[r2SCAN+rVV10] NaNCO [R3m], (11-20) surface, 5.2 Å film: conduction band minimum below the vacuum level = 1.23 eV
[r2SCAN] CsRbBi2F8 [P2/m]: maximum zone-centre vibrational frequency of the computational cell = 429.9 cm⁻¹